Simulation summary

r2SCAN+SOC predicts that Ba4Sn3Ge9 [Cm] (remark: doubtful: it includes the strain energy of another functional's geometry) has a mixing energy relative to BaGe3 and BaSn3 in the I4/mmm structure of 3.440 meV atom⁻¹.